DFT results

| crystal | space group | system | theory | computed minimum direct band gap [eV] |
|---|---|---|---|---|
| Al2NP(11-20) | P3m1, #156 | 6.9 Å thick | GGA-PBE | 1.555 |